First-principles data

Task: estimate the ωB97M-V//ωB97X-D3(BJ) result for gaseous HfCpH2 (name: (cyclopentadienyl)dihydridohafnium).
Answer: energy change of the cation on relaxation from the neutral geometry -0.36 eV

Q: What does DFT-r2SCAN give for NiAl (nickel monoaluminide) in #221 (in tension along [111], other stresses relaxed) (remark: past the first instability in r2SCAN)?
A: The true axial stress σ_t under 15% tensile strain is 24.1 GPa, the true axial stress σ_t under 17.5% tensile strain is 25.0 GPa, the true axial stress σ_t under 20% tensile strain is 25.5 GPa, the true axial stress σ_t under 22.5% tensile strain is 25.8 GPa, the true axial stress σ_t under 25% tensile strain is 25.9 GPa and the true axial stress σ_t under 27.5% tensile strain is 25.7 GPa.

Task: estimate the binary-encounter-Bethe (BEB) theory on Hartree-Fock orbitals with an ωB97M-V threshold result for gaseous Cr(PF3) (name: (trifluorophosphine)chromium) (remark: not checked against measurements; Hartree-Fock's electronic state may differ from DFT's).
Answer: total electron impact ionisation cross-section at 50 eV 8.30 Å², total electron impact ionisation cross-section at 70 eV 9.04 Å², total electron impact ionisation cross-section at 100 eV 9.21 Å², total electron impact ionisation cross-section at 200 eV 8.07 Å², total electron impact ionisation cross-section at 500 eV 5.23 Å² and total electron impact ionisation cross-section at 1000 eV 3.32 Å²

Task: estimate the DFT-r2SCAN result for an O atom (neighbours Ga at 1.83 Å (which has 3 O), Ga at 1.86 Å (4 O), Zn at 1.94 Å (4 O); 3.04 Å from the defect) at an O vacancy (charge +1; the missing O was bonded to 3 Ga; nearest metals Ga at 1.9 Å, Ga at 1.9 Å, Ga at 2.1 Å, Ga at 3.5 Å and Ga at 3.6 Å) in amorphous In-Ga-Zn oxide (In:Ga:Zn = 1:3:2) (remark: a learned potential made the glass; this form is never the stable one in HSE06).
Answer: integrated s spin density within the atom's PAW sphere 0.006 electrons and p-projected spin density integrated over the atomic PAW sphere 0.049 electrons

Task: estimate the DFT-PBEsol result for rock-salt tin monophosphide in #225 (remark: not checked against measurements).
Answer: Fermi surface area (both spin channels included) 34.3 Å⁻², v_F (Fermi-surface average) 14.4 ×10⁵ m/s and electronic density of states at the Fermi energy, N(E_F) 0.312 states/(eV atom)

Task: estimate the CCSD(T)//ωB97X-D3(BJ) result for the gas-phase addition WO2Cl2 + BH3 → WH(O)(BH2O)Cl2 (remark: not checked against measurements).
Answer: ΔH of reaction at 298 K -82.4 kJ/mol

Task: estimate the B2GP-PLYP-D3(BJ)//ωB97X-D3(BJ) result for I atom elimination from AlBrI2 upon gas-phase electron capture to leave the AlBrI⁻ anion (remark: not checked against measurements).
Answer: thermochemical threshold E_th(0 K) 0.87 eV

Q: What does ωB97M-V//ωB97X-D3(BJ) give for the gas-phase dissociative ionization e⁻ + SiH3(Me-amd) → SiH2(Me-amd)⁺ + H + 2 e⁻ (Me-amd: N,N'-dimethylacetamidinato) (remark: not checked against measurements)?
A: The thermochemical threshold E_th(0 K) is 8.19 eV.

Task: estimate the rev-vdW-DF2 result for CH3CHO adsorbed on Mo(110) (remark: this method missed its lab check).
Answer: adsorption energy E_ads (negative = bound) -2.13 eV and ΔE_form with CH4, H2O and H2 gases as the energy reference 0.42 eV

Task: estimate the TASK on r²SCAN geometries result for magnesium-doped InAs (F-43m) with a dopant concentration of 5.6×10²⁰ atoms/cm³ (3.12% of the indium replaced) (periodic array of neutral dopants, at the undoped r2SCAN+rVV10 lattice, no spin-orbit coupling) (remark: the same calculation in HSE06 missed its lab check).
Answer: absorption-edge blueshift 0.444 eV, optical m* for p-type carriers 0.476 m₀ and bare plasma frequency ω_p 1.27 eV

Task: estimate the CCSD(T)//ωB97X-D3(BJ) result for gaseous MgFCl (name: chlorofluoromagnesium).
Answer: IE_v 11.84 eV

Q: What does harmonic transition-state theory on r²SCAN+rVV10//rev-vdW-DF2 give for the reaction C2H5* → CH3CH* + H* on Mo/Si-terminated tetragonal MoSi2(110) (remark: the same calculation in rev-vdW-DF2 missed its lab check on barriers)?
A: The log10 of the forward rate constant in s⁻¹ at 200 °C is 8.2, the log10 of the forward rate constant in s⁻¹ at 300 °C is 9.1, the log10 of the forward rate constant in s⁻¹ at 400 °C is 9.7 and the common logarithm of the rate constant of the back reaction in s⁻¹ per site, at 300 °C and unit coverages is 6.2.

Q: What does rev-vdW-DF2//r²SCAN+rVV10 give for O3/fluorinated w-ZnO(10-10) (11.9 F nm⁻²) (coverage 0.75 per nm², intact) (remark: not checked against measurements; the surface is metastable, as it has a lower form)?
A: The adsorption energy (negative if bound) is -0.38 eV.

Task: estimate the LDA on r²SCAN+rVV10 geometries result for an unsupported 6-cation-layer (001) slab cleaved from ferroelectric o-HfO2 (Pca21) (polar axis c, at -1.5% biaxial strain, with 1 × (OH⁻ added on the positive face and H⁺ added on the negative face) per 25 Å² cell) (remark: not checked against measurements).
Answer: surface energy γ (mean of both faces, relative to the equally strained crystal and free H2O at 0 K) 1.4 J/m^2, energy relative to the bulk monoclinic (P21/c) phase without strain and free H2O at 0 K 414.4 meV per cation and ΔE_bulk of the parent crystal at the same strain vs. the strain-free m-phase (P21/c) 49.7 meV per cation

Task: estimate the HSE06 on r²SCAN geometries result for an O atom (bonded to 3 In and 1 Zn; 2.74 Å from the defect) at an O vacancy holding one H (charge -1; as H on metal; the missing O was bonded to 3 In; nearest metals In at 1.9 Å, In at 2.0 Å, In at 2.4 Å, In at 2.7 Å and Zn at 4.0 Å) in In-Zn-O in the amorphous phase (In:Zn at. ratio 5:1) (remark: such values missed their lab check; a learned potential made the glass; the structure isn't a minimum in HSE06; it may ionize in a larger cell; metals trap two of the electrons, and in HSE06 such forms are almost never as stable as charge +1).
Answer: nuclear quadrupole coupling constant C_Q of ¹⁷O 2.22 MHz

Task: estimate the PBE0-D3(BJ)//ωB97X-D3(BJ) result for electron-impact ion-pair formation from gas-phase Ni(C2H4)(CO)3 producing Ni(C2H4)(CO)2⁻ and CO⁺ (remark: not checked against measurements).
Answer: thermochemical threshold E_th(0 K) 14.26 eV

Task: estimate the transition-state theory on rev-vdW-DF2//r²SCAN+rVV10 result for HfCl4 adsorbed on a full inhibitor layer of butylphosphonic acid (bound by BuPO3H2 → PC4H10O3* + ½ H2; 5.7 per nm²) on bare Ru(0001) (1.57 nm² cell, gas at 10 Pa) (remark: not checked against measurements; the reference layer relaxed to a lower form; with estimated vibrations).
Answer: log10 of the equilibrium fractional coverage by the intact molecule at 250 °C, ignoring reactions -8.7

Task: estimate the CCSD(T)//ωB97X-D3(BJ) result for the gas-phase dissociative ionization e⁻ + SnH2(OMe) → SnH(OMe) + H⁺ + 2 e⁻ (remark: not checked against measurements).
Answer: thermochemical threshold E_th(0 K) 15.05 eV

Task: estimate the binary-encounter-Bethe (BEB) theory on Hartree-Fock orbitals with an ωB97M-V threshold result for gaseous Se(NHMe)2 (name: bis(methylamido)selenium) (remark: not checked against measurements).
Answer: Maxwell-averaged electron ionisation rate coefficient ⟨σv⟩ at T_e = 2 eV 5.7e-16 m³/s, Maxwell-averaged electron ionisation rate coefficient ⟨σv⟩ at T_e = 3 eV 3.8e-15 m³/s, Maxwell-averaged electron ionisation rate coefficient ⟨σv⟩ at T_e = 5 eV 2.1e-14 m³/s and Maxwell-averaged electron ionisation rate coefficient ⟨σv⟩ at T_e = 10 eV 1e-13 m³/s

Q: What does r²SCAN + T-matrix and Boltzmann transport give for C on Si's site in beta-Si3N4 in P63/m (neutral, 1e20 defects/cm³) (remark: this method missed its lab check; this method makes the pure crystal's conductivity far too high)?
A: The average phonon-defect scattering rate at 2 THz due to the mass difference only is 0.040 ns⁻¹, the average phonon-defect scattering rate at 3 THz due to the mass difference only is 0.26 ns⁻¹, the average phonon-defect scattering rate at 4 THz due to the mass difference only is 0.63 ns⁻¹, the average phonon-defect scattering rate at 6 THz due to the mass difference only is 3.4 ns⁻¹, the average phonon-defect scattering rate at 8 THz due to the mass difference only is 11 ns⁻¹ and the average phonon-defect scattering rate at 12 THz due to the mass difference only is 20 ns⁻¹.

Task: estimate the DFT-r2SCAN result for an O atom (bonded to 3 In and 1 Zn; 2.53 Å from the defect) at an O vacancy (charge 0; the missing O was bonded to 4 In; nearest metals In at 2.2 Å, In at 2.2 Å, In at 2.4 Å, In at 2.4 Å and In at 3.1 Å) in amorphous In-Ga-Zn-O (In:Ga:Zn = 4:2:3) (remark: not checked against measurements; a learned potential made the glass; with the core hole its sign may differ).
Answer: initial-state O 1s core-level binding energy shift relative to the O average in the defect-free film -0.15 eV and initial-state contribution to the O 1s binding energy shift, referenced to the same atom with no defect present 0.12 eV

Q: What does LAK on r²SCAN geometries give for an In atom (bonded to 5 O; to 4 O without the defect; 3.96 Å from the defect) at an O vacancy holding one H (charge +1; as H on metal; the missing O was bonded to 1 In and 3 Zn; nearest metals Zn at 1.9 Å, Zn at 2.3 Å, In at 2.6 Å, Zn at 2.9 Å and Ga at 3.2 Å) in a-InGaZnO4 obtained at a quenching rate of 270 K ps⁻¹ (remark: such values missed their lab check, which had only other elements; a learned potential made the glass; includes a lasting rearrangement of the glass)?
A: The ¹¹⁵In NMR quadrupolar coupling parameter C_Q is -315 MHz.

Task: estimate the DFT-r2SCAN result for the substitutional-interstitial Mn-H pair (Mn on the Cu site) in Cu (copper) in #225 (108-site supercell) (remark: not checked against measurements).
Answer: binding energy E_b in the most energetically favorable arrangement identified (positive values indicate attraction) 0.013 eV

Q: What does optB88-vdW//rev-vdW-DF2 give for an adlayer of NH2 on Ir(211) (1.09 nm² cell) (remark: at best metastable in rev-vdW-DF2; lies above a mixture of thinner and denser layers in rev-vdW-DF2)?
A: The mean formation energy per adsorbate at 16.4 per nm², against NH3(g) and H2(g) is 0.42 eV.